| Compound | System | Method | Remark | Result |
|---|---|---|---|---|
| As dangling bond backed by two Ga and one As, near the Al$_{2}$O$_{3}$/As-terminated GaAs(001) interface | 1.2 Å into the GaAs from interface 1, the upper As-terminated (001) face of GaAs against Al2O3, total charge 0, reaction: As• + H2O → As-OH + H | DFT-HSE06 | one path at one site in one model; the released atom ends up bonded, not free; not checked against measurements | forward reaction barrier 0.99 eV; backward barrier 1.03 eV; reaction energy (negative = exothermic) -0.04 eV |
| •Ga≡As3 defect near the Al$_{2}$O$_{3}$/In$_{0.5}$Ga$_{0.5}$As(110) interface | 1.2 Å into the In0.5Ga0.5As from interface 1, the upper (110) face of In0.5Ga0.5As against Al2O3, total charge 0, reaction: Ga• + H2O → Ga-OH + H | HISS | one path at one site in one model; the released atom ends up bonded, not free; a carrier stays in the bands, so the reacting atoms have another charge; not checked against measurements | forward reaction barrier 0.34 eV; backward barrier 1.27 eV; reaction energy (negative = exothermic) -0.93 eV |
| near-interface Ge dangling bond with two Si and one Ge back-bonds at SiO$_{2}$ on strain-relaxed Si$_{0.5}$Ge$_{0.5}$(001) | 0.5 Å into the Si0.5Ge0.5 from interface 2, total charge +1, reaction: Ge-H + H on an anion → bare Ge + H2 | DFT-r2SCAN | one path at one site in one model; the same calculation in HSE06 missed its lab check | forward reaction barrier 0.35 eV; backward barrier 0.29 eV; reaction energy (negative = exothermic) 0.05 eV |
| Ge_2O≡Ge dangling bond near the Ge(001)/GeO$_{2}$ interface | 0.9 Å into the Ge from interface 1, total charge 0, reaction: Ge• + HF → Ge-F + H | DFT-HSE06 | one path at one site in one model; a route with other bond changes is lower; the path isn't fully converged; more than one step, with one saddle converged; not checked against measurements | forward reaction barrier 1.72 eV |